DFT results

a model fitted to full electron-phonon transport (PBEsol, on bands fitted to HSE06's) predicts that Ba2CuBi [#225] (carriers: electrons) has a highest direction-averaged electron power factor (PF), modelled by a fit to full matrix elements of 95 μW/(cm K²).
r²SCAN predicts that BaTeO3 [#76] has a magnetic moment per atom of 0.00 μB/atom.
r²SCAN predicts that Na2InGaGe4 [Cc] (temperature: 300) has a lattice thermal conductivity along the most conductive direction at 300 K (BTE, r2SCAN) of 1.56 W/mK, an average lattice thermal conductivity κ_L at 300 K without isotope scattering (Boltzmann transport equation, r2SCAN) of 1.39 W/mK, a Γ_4ph/Γ_total of heat-carrying phonons at 300 K (r2SCAN, BTE) of 13.9 %, a κ-weighted median phonon MFP (r2SCAN, BTE, 300 K) of 43.2 nm, a lattice thermal conductivity κ_a at 300 K from r2SCAN BTE calculations of 1.49 W/mK and a lattice thermal cond. κ_latt ∥ b (T = 300 K, r2SCAN, Boltzmann eq.) of 1.28 W/mK.
HSE gives Ba4PdAs2 [I-42d] a computed bandgap energy of 0.93 eV.
r²SCAN predicts that NbGaAl4 [P6322] has a computed bandgap energy of 0.00 eV.
HSE gives (SOF3)(BF4) [P3m1] a computed minimum direct energy gap of 6.34 eV.
r²SCAN gives CaAl2C2 [#139] a volume of 13.6 A^3/atom.
r²SCAN predicts that Y2Au6Cd [I4/mmm] (wavelength: 633, thickness: 10) has a lowest of the three principal plasma energies of 5.01 eV, a ratio of the second-largest to the largest principal plasma energy of 1, a R(633 nm) of 65 %, a −Re(ε)/Im(ε) at a wavelength of 633 nm of 0.65, a lightness index L* of 82 and a color coordinate a* of 1.
r2SCAN, for the best-conducting or the mean polarisation predicts that La2BiHfO4 [#123] has a lowest plasmon energy (best-conducting or mean polarization) of 1.89 eV.
Slack's formula on r2SCAN's elastic constants gives SiTe2O8 [#2] a phonon thermal conductivity at T = 300 K (Slack model) of 20.0 W/mK.
r²SCAN predicts that PtI2 [#64] has a bulk modulus of 8 GPa.
r2SCAN+U predicts that Sr2OsMoO6 [P21/c] has a computed Kane energy at the minimum direct band gap of 0.01 eV, a computed offset of the absorption edge above E_g of 0.35 eV, a Δn at 589 nm of 0.014 and a 589 nm refractive index of 1.32.
r2SCAN+U gives Mg13Ni10O24 [#2] a formation energy per atom of -2.21 eV atom⁻¹.
r²SCAN gives Li2Cu9NiGa4S16 [P-42m] a formation energy per atom of -0.61 eV atom⁻¹.
HSE predicts that BiScTe3 [#160] (remark: without spin-orbit coupling) has a computed bandgap energy of 1.31 eV.
r²SCAN gives Pr5W10Si10C3 [#65] (remark: 4f moments left out) a magnetic moment per atom of 0.00 μB/atom.
GGA-PBEsol predicts that La4AlS3 [Pm-3m] has a magnetic moment per atom of 0.00 μB/atom.
r²SCAN gives NH4LiSeO4 [#33] a shear modulus of 12 GPa and a Young's modulus (Y) of 31 GPa.
r²SCAN predicts that MgZr6Al3C8 [#6] has a formation energy per atom of -0.67 eV atom⁻¹.
r²SCAN gives IrPt [R-3m] a volume of 14.8 A^3/atom.
r²SCAN predicts that In2Ga2AsP3 [C2] has a volume of 23.4 A^3/atom.
r2SCAN+rVV10 predicts that InSe [#61] has a volume of 26.8 A^3/atom.
the Boltzmann equation for a metal (on r2SCAN's electron-phonon coupling, with PBEsol's spin-orbit correction) predicts that HfTiMoC3 [#166] (spin-orbit: if heavy) has an intrinsic (phonon-limited) resistivity ρ_e-ph at T = 300 K (r²SCAN plus SOC correction, if any) of 100.43 μΩ cm, an electrical resistivity due to phonon scattering at 300 K in the direction of highest conductivity (r²SCAN plus any spin-orbit coupling correction) of 74.91 μΩ cm, a maximum-to-minimum directional resistivity ratio from r2SCAN with any spin-orbit coupling correction of 4.21, an electron MFP at 300 K (r²SCAN, incl. SOC correction if any) of 7.9 nm, a r2SCAN Drude scattering time τ of electrons at 300 K, including any SOC correction of 19.1 fs and a r2SCAN resistivity of a square wire of width 8 nm at 300 K, including any spin-orbit correction of 122.2 μΩ cm.
r²SCAN predicts that KAgSnS3 [#7] has a magnetic moment per atom of 0.00 μB/atom.